PW91 gives LaZn2 (P6/mmm) (at 3 GPa) an average DOS within approximately ±0.2 eV of the Fermi level of 0.729 states/eV per atom and an average Fermi velocity of 4.461 10⁵ m/s.
LDA predicts that RuNi₃ (Pmmn) (shear strain of +1.12% between the [001] and [100] directions) has an average DOS within approximately ±0.2 eV of the Fermi level of 1.750 states/eV per atom, a total energy per atom referenced to zero strain of 0.326 meV atom⁻¹ and a shear stress of 0.865 GPa.
rSCAN predicts that TaNbSi₂ (R3̄m) (4 GPa) has an average DOS within approximately ±0.2 eV of the Fermi level of 0.572 states/eV per atom and an average Fermi velocity of 5.300 10⁵ m/s.
WC predicts that Hf₃Zr (Pmm2) ((010) plane strained biaxially by +2.4%) has an average DOS within approximately ±0.2 eV of the Fermi level of 0.809 states/eV per atom and an average Fermi velocity of 3.432 10⁵ m/s.
PBE predicts that AuZn3B (P6/mmm) (at 6 GPa) has an average DOS within approximately ±0.2 eV of the Fermi level of 0.176 states/eV per atom.
PBEsol predicts that bcc elemental chromium has an average DOS within approximately ±0.2 eV of the Fermi level of 0.687 states/eV per atom, an average Fermi velocity of 5.375 10⁵ m/s, a free-carrier plasma energy averaged over all directions of 7.283 eV and a ρ_0λ averaged over transport directions of 5.775 10⁻¹⁶ Ω m².
PBE predicts that In₂AlP₂Bi (P3m1) has an average DOS within approximately ±0.2 eV of the Fermi level of 0.204 states/eV per atom.
PBEsol predicts that NbW₃Mo₂ (Amm2) ([010] axis strained uniaxially by +1.5%) has an average DOS within approximately ±0.2 eV of the Fermi level of 0.444 states/eV per atom, a total energy per atom referenced to zero strain of 3.542 meV atom⁻¹ and a uniaxial stress σ (positive in tension) of 4.953 GPa.